Simulation summary

[AM05] TaNbAg₃ (#63): calculated VBM–CBM gap = 0.0 eV
[CAM-B3LYP] Cu₂HgGeSSe₃ (#8): calculated VBM–CBM gap = 3.2 eV
[PBE0] GaB₂NAs₂ (#156): calculated VBM–CBM gap = 1.6 eV
[hybrid DFT (HSE06)] HfPb₂O₆ (#162): calculated VBM–CBM gap = 2.6 eV